First-principles data

We ran r2SCAN+rVV10 on an N atom (in C6H17HfN3; bonded to 2 C and Hf, and to Hf of the surface; N-C 1.38 to 1.47 Å, N-Hf 2.25 Å, N-surface Hf 2.39 Å) of the adsorbed product of the step O-Hf(NMe2)3* + O → O-Hf(NMe2)2(NMeCH2)* + OH (earlier: Hf(NMe2)4 binds at O-H and loses NMe2 as HNMe2) on OH-terminated m-HfO2(-111) (terminal OH: 2.3 nm⁻², bridging OH: 2.3 nm⁻²) (at a coverage of 0.76/nm²) (remark: the product may have lower forms) and found that its vertical position with respect to the top non-H surface atom prior to adsorption is 0.6 Å. We ran GGA-PBEsol on the band of the antisymmetric deformation of CH3 bonded to C (the higher in wavenumber of 2 such; 3 modes per cell) at the reacting site after the step ZnEt2 → ZnEt* + Et* on ruthenium(0001) carrying a quarter monolayer of oxygen in hcp hollows, (2×2) (1.0 nm² supercell) (remark: such values missed their lab check in r2SCAN+rVV10; the product may have lower forms) and found that its intensity-weighted band centre (harmonic) is 1429 1/cm. When the reaction Si-O + H2S → Si-SH + H-O of one molecule with one Si-O bond in amorphous HfSiO4 (at one 1.63 Å bond picked for a low transition state, with the attacked Si bonded to 4 O, and the leaving O to 1 Si and 1 Hf at an angle of 121° to the bond) is calculated with PBE0-D3(BJ) on r2SCAN+rVV10 geometries (remark: the same calculation in r2SCAN+rVV10 missed its lab check on reaction energies; a learned potential made the glass; other bonds change too; the search is unsure in glasses with a metal), the reaction energy ΔE referenced to the isolated molecule and the bare glass, negative if favorable is 0.25 eV. When a P–As defect pair (P_C–As_Si) in 4H-carborundum (hk configuration, C(h) and Si(k) sites, total magnetic moment 1 μ_B for q = +1 and 0 μ_B for q = 0) is calculated with DD-r2SCAN (remark: one charge is never the lowest (negative U); the same atoms are lower as another defect), the (0/+) donor level above the valence band is 2.64 eV and the (0/+) donor level below the conduction band is 0.86 eV. When the reaction Ti(N(CH3)2)3(Cp)* → Ti(cyclo[CCHCHCHCH])(N(CH3)2)3* + H* on Si-terminated C54-TiSi2(111) precovered with 2.8 (Cp) per nm² (1.82 nm² surface supercell) is calculated with r2SCAN+rVV10//rev-vdW-DF2 (remark: the same calculation in rev-vdW-DF2 missed its lab check on clean surfaces' barriers; the clean surface was searched harder than the layer; it binds differently on the clean surface), the difference in gas-referenced transition-state energy between the covered and clean surfaces (covered − clean) is 1.30 eV. We ran HSE06-D3(BJ)//r2SCAN+rVV10 with a ωB97M-V cluster correction on the etch step (*Si)2SiCl2 + Br(g) → (*Si)SiBrCl2 + *Si• (Br• breaking the Si-Si back bond; once the site has reacted with 1 Cl2) on Si(100)-(2×1) slab fully Cl-capped at the dimers, one Cl per dimer atom (surface unit cell of 1.18 nm²) (remark: r2SCAN+rVV10 missed its lab check on barriers; includes the strain of a crowded layer; semilocal DFT tends to lower or remove radicals' barriers; the path was followed in a higher electronic state) and found that its energy barrier from the adsorbed state is 0.27 eV and its E_a,rev is 1.85 eV. When an O atom (bonded to 2 Ga and 1 Zn; 2.86 Å from the defect) at interstitial H (charge +1; as a hydroxyl; nearest metals Zn at 2.4 Å, Ga at 2.4 Å, Ga at 2.6 Å, Zn at 2.6 Å and Ga at 2.8 Å) in amorphous ternary oxide containing gallium and zinc in a mole ratio of 2 to 1 is calculated with LAK on r2SCAN geometries (remark: such values missed their lab check; a learned potential made the glass; includes a lasting rearrangement of the glass), the electric quadrupole coupling constant C_Q of the O-17 nucleus is 5.05 MHz. We ran B3LYP-D4/C-PCM with no outer waters on aqueous [In(C2H3N3)2(OH)(H2O)3]²⁺ (octahedral, singlet, ligand bound by 2 ring N, protonated at ring N ×2; ligand, in any protonation state: 1,2,4-triazole) and found that its indium–ring nitrogen bond length is 2.240 Å, its indium–hydroxide bond length is 2.060 Å, its shortest bond distance between indium and an aqua ligand is 2.269 Å and its maximum In–O(water) bond length is 2.291 Å. We ran optB86b-vdW on r2SCAN geometries on Li migration by the interstitial mechanism in Ta2AlC (P63/mmc) (remark: not checked against measurements) and found that its barrier to migration parallel to the (001) plane is 0.62 eV, its upper-bound activation energy for migration in three dimensions is 5.12 eV and its formation energy of the highest transition state for Li migration, referenced to bulk Li is 2.16 eV. We ran r2SCAN ΔSCF on a Sb–As defect pair (Sb_Ge–As_Ge) in rutile germanium(IV) oxide (P42/mnm) (charge 0, atom: As with 6 O at 1.91 to 2.14 Å, part of the defect) (remark: such values missed their lab check) and found that its As 3d core-level binding energy shift relative to substitutional As on the Ge site in charge state +1 is -2.56 eV, its initial-state As 3d binding-energy shift with respect to the As_Ge defect with charge +1 is -2.83 eV and its final-state contribution to the As 3d core-level shift relative to As on the Ge site in charge state +1 is 0.27 eV. We ran optB88-vdW//rev-vdW-DF2 on the reaction Ni(Cp)* → Ni* + (Cp)* on Al-terminated Ni2Al3(10-11) (remark: this method puts whole depositions too far uphill) and found that its reaction energy with each species adsorbed separately is 0.59 eV. When SiI3OCH3* → SiI2OCH3* + I* on the Si-terminated NbSi2(10-12) surface is calculated with harmonic transition-state theory on optB88-vdW//rev-vdW-DF2 (remark: the same calculation in rev-vdW-DF2 missed its lab check on barriers; further bonds break past the saddle), the log10 of the forward rate constant in s⁻¹ at 200 °C is 12.2, the log10 of the forward rate constant in s⁻¹ at 300 °C is 12.3, the log10 of the forward rate constant in s⁻¹ at 400 °C is 12.5, the log10 of the reverse reaction rate per site in s⁻¹ at unit coverages and 300 °C is -1.6 and the log10 of the reactive sticking probability at 300 °C is 0.0. We ran PBEsol on HSE06 geometries on a N–Be defect pair (N_C–Be_C) in diamond (carbon) (q = 0, S = 1/2, approximate Cs symmetry) and found that its sum of Be atomic spin populations is 0.11 electrons, its sum of C atomic spin populations is 0.89 electrons and its sum of N atomic spin populations is 0.00 electrons. We ran r²SCAN on Sc diffusing by the vacancy mechanism in hexagonal titanium (P63/mmc) (substituting for Ti, as a complex with a vacant Ti site) (remark: not checked against measurements; a structure wasn't relaxed in its final electronic state) and found that its migration energy for three-dimensional diffusion is 0.55 eV, its energy of the highest solute–vacancy exchange transition state above the lowest-energy solute–vacancy pair is 0.29 eV and its vacancy–solute binding energy, positive for attraction is 0.17 eV. We ran RPBE on rescaled r2SCAN geometries on a pair of substitutional Mn and Cl atoms on the Cu sublattice of cubic copper (Fm-3m) (supercell, N_sites = 108) (remark: the same calculation in r2SCAN missed its lab check on indium's pairs in Cu and Ag) and found that its E_b of the most stable configuration found (E_b > 0 for attraction) is 0.069 eV. We ran DD-RSH-CAM on Ag at an interstitial site (Ag_i) in γ-indium(II) selenide (remark: a lower state may be missing; this method missed its lab check) and found that its maximum stable charge state is 1 e and its lowest stable charge state is 0.00 e. When As at an interstitial site (As_i) in 3C-gallium monophosphide (in the q = -1 charge state) is calculated with PBEsol (partly with r2SCAN force constants) + T-matrix (remark: not checked against measurements; the defect's scattering is probably a little low; a charged defect's resonance can depend on the cell's size; from a small supercell, whose images affect the defect strongly), the lowest resonance frequency in phonon scattering from the phase shifts, including broad resonances is 1.4 THz. We ran DFT-LDA on perovskite SrZrO3 with 1 substitutional In_Zr and 1 interstitial H in 8 formula units (most stable configuration found, fully relaxed, P1 symmetry, pseudocubic a ≤ b ≤ c) (remark: not checked against measurements) and found that its unit-cell dimension a is 4.051 Å, its unit-cell dimension b is 4.068 Å, its cell length c is 4.076 Å, its cell volume divided by the number of formula units is 67.16 Å^3, its average cation–anion–cation bond angle between linked octahedra is 153.2 deg and its largest deviation of α, β or γ from 90° is 0.9 deg. When the reaction Zr-O + HBr → Zr-Br + H-O of one molecule with one Zr-O bond in ZrO2 (amorphous) (product of attack on Zr with 6 O ligands, at one bond of length 1.96 Å selected for a low TS, leaving O attached to 2 Zr at 146° relative to the bond) is calculated with r2SCAN+rVV10 (remark: a learned potential made the glass; other bonds change too), the net Bader charge of the zirconium atom under attack is 2.60 e, the Bader charge on the leaving O atom is -1.36 e, the QTAIM charge of the molecule's Br atom is -0.62 e and the AIM charge on the hydrogen atom being transferred is 0.64 e. When TiO2 in the rutile structure with Gd on 1 of the Ti sites and F on 1 of the O sites in 16 formula units (lowest-energy configuration found, relaxed to zero stress, space group Cm) is calculated with r2SCAN+rVV10 (remark: not checked against measurements; the rutile cell can't hold a distortion that may lower it; 4f levels left out), the proportion of the valence band edge derived from oxygen states is 0.98 and the Ti contribution to the conduction band minimum is 0.96. We ran r2SCAN with HSE06 band edges on Sr-site vanadium in cubic strontium titanium trioxide (Pm-3m) (at the chemical-potential limit giving the lowest formation energy, Δμ(V) = -0.08 eV, Δμ(Sr) = -2.35 eV (elemental references)) (remark: not checked against measurements) and found that its charge-state +3 formation energy (E_F at the VB maximum) is -5.35 eV, its charge-state +2 formation energy (E_F at the VB maximum) is -3.59 eV, its charge-state +1 formation energy (E_F at the VB maximum) is -1.64 eV, its charge-state 0 formation energy (E_F at the VB maximum) is 1.19 eV and its defect formation enthalpy with the Fermi energy at midgap is -0.36 eV. When the gas-phase reaction Ti(OH)2I2 + H2O → Ti(OH)3I + HI is calculated with ωB97X-D3(BJ), the R_Ti–I (reacting bond in reactant 1) is 2.54 Å, the Ti-I Mayer BO (reacting bond, reactant 1) is 1.15, the Hirshfeld atomic charge on titanium in reactant 1 is 0.46 e, the second reactant's reacting H–O bond length is 0.96 Å and the Mayer bond order of the reacting H-O bond in the second reactant is 1.00. We ran r²SCAN on an O atom (neighbours Ga at 1.87 Å (which has 5 O), Ga at 1.92 Å (5 O), In at 2.10 Å (5 O)) in amorphous multicomponent oxide with In, Ga and Zn cations in a mole ratio of 1:4:1 (quenched structure 8, no defects) (remark: not checked against measurements; a learned potential made the glass) and found that its initial-state O 1s binding energy relative to the average for oxygen in the defect-free film is -0.26 eV. When polar orthorhombic (Pca21) HfO2 with Sr on 6.25% of the cation sites and compensating vacancies on 3.12% of the O sites, with the dopants filling adjacent cation planes in turn, normal to the polar phase's c axis (stress-free, Hf30Sr2O62 cell, uniform polarization reversal with the polar and spacer layers swapping roles) is calculated with r2SCAN+rVV10 (remark: this method missed its lab check; real films switch at far lower fields), the theoretical intrinsic coercivity from the steepest slope of the polarization-reversal path, forward is 11.6 MV/cm and the intrinsic coercive field for backward switching, from the steepest slope of the energy path is 10.1 MV/cm. When the V_N–O complex in tetragonal Nb4N3 (niobium nitride) (I4/mmm) (energetically preferred N site, 6 Nb in the coordination shell of O) is calculated with r2SCAN+rVV10 on rescaled r2SCAN geometries (remark: not checked against measurements; the lowest interstitial has a host atom off its site, which may take a high barrier to reach; in the undisturbed crystal it would dissolve less, bind to vacancies more strongly and perhaps move faster), the binding energy E_b between the vacancy and the O interstitial (zero-point vibrations omitted, positive if binding is favourable) is 1.15 eV and the trapping energy of interstitial oxygen at the vacancy (positive if trapping is favourable, including r2SCAN zero-point energy) is 1.15 eV. We ran rev-vdW-DF2//r2SCAN+rVV10 on the reaction TiCl3* → TiCl2* + Cl* (further dissociation; following TiCl4 → TiCl3* + Cl*; the grafted Ti is bonded to four Ta of the surface) on adsorbate-free Ta(110) (surface cell area 1.23 nm²) (remark: not checked against measurements; its electronic state is in doubt) and found that its energy change of the reaction is -0.01 eV. We ran HSE06 on r2SCAN geometries on a Zn atom (bonded to 4 O; 3.19 Å from the defect) at an O vacancy with one H 4.1 Å away (charge -1; as H on metal; the missing O was bonded to 2 In and 2 Zn; the metals nearest to the vacant site are Zn at 1.6 Å, In at 1.8 Å, In at 2.5 Å, In at 3.1 Å and Zn at 3.3 Å) in amorphous ternary oxide containing indium and zinc in a mole ratio of 1 to 1 (remark: such values missed their lab check; a learned potential made the glass; metals trap two of the electrons, and in HSE06 such forms are almost never as stable as charge +1) and found that its ⁶⁷Zn C_Q is 17.1 MHz. We ran LAK on r2SCAN geometries on a Ga atom (bonded to 5 O; to 4 O without the defect; 3.30 Å from the defect) at interstitial H (charge +1; as a hydroxyl; nearest metals Zn at 2.3 Å, Zn at 2.4 Å, Zn at 2.5 Å, Zn at 2.6 Å and In at 2.8 Å) in amorphous multicomponent oxide with In, Ga and Zn cations in a mole ratio of 1:3:6 (remark: such values missed their lab check; a learned potential made the glass; includes a lasting rearrangement of the glass) and found that its C_Q(⁷¹Ga) is -15.0 MHz. When the reaction Mo((CH3)3CN)2(N(CH3)2)2* → Mo(CH3C(CH2)(CH3)N)((CH3)3CN)(N(CH3)2)2* + H* on Si-terminated Mo3Si(110) is calculated with harmonic transition-state theory on rev-vdW-DF2 (remark: this method missed its lab check on barriers), the log10 of the forward rate constant in s⁻¹ at 200 °C is -3.6, the log10 of the forward rate constant in s⁻¹ at 300 °C is -0.6 and the log10 of the forward rate constant in s⁻¹ at 400 °C is 1.4. When silicon-doped wurtzite ZnO (2.08% of the cation sites) with 2.08% compensating cation vacancies (unstressed, one Zn46SiO48 SQS, +P to −P along the lowest unconstrained path located, 48 f.u. switched) is calculated with HSE06 on r2SCAN+rVV10 geometries, the computed energy gap (at the transition state) is 2.53 eV. When Si–O bond scission of SiF2–O by HF together with the H3O⁺ cation in water, cyclic SiF2O(SiH2O) (cluster model for strained SiO2) (microsolvated by 3 additional H2O, c(preassociated etchant) = 1 mol/L, associative path) is calculated with ωB97M-V/SMD//B3LYP-D4 (remark: this method missed its lab check; the change with temperature is unreliable; rough, as its top isn't a saddle), the Gibbs energy of activation at 80 °C taken as the largest increase from the reactants or any preceding minimum is 42.2 kJ mol⁻¹ and the log10 k (Eyring, per bond, k in s⁻¹, 80 °C, 1 M preassociated etchant) is 6.6. We ran PBEsol on HSE06 geometries on Ca on Al's site next to Zr on Al's site in α-Al2O3 (R-3c) (charge +2, spin 1, about C1 symmetry, nucleus: Zr with 6 O at 2.00 to 2.10 Å, part of the defect, 5.35 Å from the atom with the most spin) and found that its quadrupole interaction constant eQV_zz/h for zirconium-91 is -26.8 MHz and its integrated spin magnetization in the atom's Voronoi volume is -0.001 electrons.